Computed values

(11-20) AgCuAl2 surface in R3m, #160, d_slab = 4.3 Å; vdW-DF; vacuum work function 4.03 eV
(11-20) VMoN2 surface in P63/mmc, #194, d_slab = 5.6 Å; DFT-PBE; N(E) within ~0.2 eV of E_F 0.857 states/eV per atom